1. Ga$_4$P$_3$As (Amm2), +2.25% strain applied along the [100] axis: PET-MAD-S 1.6 (machine-learned potential) atomic volume 21.1 Å3/atom
2. W$_2$Se$_3$Te (P3m1), biaxial ε$_∥$ = -0.5%, (0001) plane: optB88-vdW atomic volume 22.6 Å3/atom